Calculated properties

With WC, we obtain for ZrCuSi2(100) surface (P4/nmm, tetragonal) (slab thickness = 5.5 Å) an electron work function of 4.07 eV.
Calculations on CoAuSi4(11-20) surface (R-3m, rhombohedral) (slab thickness = 7.8 Å) with DFT-LDA yield an electron work function of 5.11 eV.
With GGA-PBE, we obtain for LaPd2Sb2(100) surface (P4/nmm, tetragonal) (slab thickness = 9.3 Å) an electron work function of 4.06 eV.
Calculations on a slab cut parallel to the (001) plane of MoCo2B4 (thickness ≈ 12 Å, Mn substituted for the outermost Co) with GGA-PBEsol yield an electron work function of 4.63 eV.
With GGA-PBEsol, we obtain for PtSeTe(11-20) surface (P3m1, trigonal) (slab thickness = 5.9 Å) an electron work function of 5.09 eV.
Calculations on TiNbAl4(010) surface (Amm2, orthorhombic) (slab thickness = 7.8 Å) with GGA-PBEsol yield an electron work function of 4.31 eV.
With GGA-PBE, we obtain for WAs2(100) surface (C2/m, monoclinic) (slab thickness = 12.0 Å) an electron work function of 4.62 eV.
Calculations on Ta2VC3(110) surface (I4/mmm, tetragonal) (slab thickness = 8.8 Å) with DFT-LDA yield an electron work function of 4.00 eV.
With GGA-PBEsol, we obtain for the (11-20) surface of MoRu (P-6m2) (5.5 Å film) an electron work function of 4.43 eV.
With GGA-PBE, we obtain for FeBC(10-10) surface (P63mc, hexagonal) (slab thickness = 7.1 Å) (remark: doubtful: the cells may differ in a second way, such as a distortion that only some of them made, so their differences needn't come from the stated change) an electron work function of 4.17 eV.
With DFT-LDA, we obtain for a slab cut parallel to the (0001) plane of Cu3Sn (around 9 Å in thickness) an electron work function of 4.86 eV.
With r²SCAN, we obtain for TaWN2(010) surface (Cm, monoclinic) (slab thickness = 7.6 Å) an electron work function of 3.85 eV.
With GGA-PBEsol, we obtain for the (11-20) surface of MgMnMo2N4 (P-3m1) (4.3 Å film) an electron work function of 4.12 eV.
Calculations on a sheet of PbGeSi6C6Sn2 (Pm) (1 layer) with r2SCAN+SOC (remark: doubtful) yield an electron work function of 3.87 eV.
Calculations on a two-dimensional structure of HfZrTiSe6 (P312, trigonal) (1-layer slab) with DFT-LDA yield an electron work function of 5.51 eV.
With r²SCAN, we obtain for L21 MnRh2Ge(110) surface (slab thickness = 6.4 Å) an electron work function of 4.57 eV.